* freestanding HfO2 membrane with (110) faces and 8 cation layers, derived from the monoclinic P21/c polymorph, 38 Å² surface cell, 1 H2O added to each of the top and bottom faces: one-shot HSE06 on r2SCAN+rVV10 orbitals and geometries (remark: not checked against measurements; sensitive to the arrangement of H) change in ionisation energy from the bare film (from the bulk band edge, mean of both faces) 0.73 eV
* free-standing (101) slab of tetragonal (P42/nmc) Hf0.5Zr0.5O2 with 5 cation layers, 3.6 x 3.6 x 5.2 Å reference cell for hkl, interleaved Hf and Zr planes, top and bottom surfaces each with 4 H2O adsorbed per 45 Å² cell: one-shot HSE06 on r2SCAN+rVV10 orbitals and geometries (remark: not checked against measurements; it may have no barrier to the lower form; sensitive to the arrangement of H; only metastable) change in ionisation energy from the bare film (from the bulk band edge, mean of both faces) -1.85 eV
* a free-standing (110) film of 2 cation layers cut from tetragonal (P42/nmc) ZrO2, indexed on a 3.6 × 3.6 × 5.2 Å cell, with 2 H2O taken up on each face per 26 Å² cell: one-shot HSE06 on r2SCAN+rVV10 orbitals and geometries (remark: not checked against measurements; the bare film was held to its symmetry; sensitive to the arrangement of H) change in ionisation energy from the bare film (from the bulk band edge, mean of both faces) -1.45 eV